Simulation summary

Calculations on the niobium vanadium oxide Nb2V4O9 in #165 (transition: Néel) with HSE06 fit to orders, Monte Carlo yield an antiferromagnetic ordering temperature T_N by HSE06 total-energy mapping of 571 K.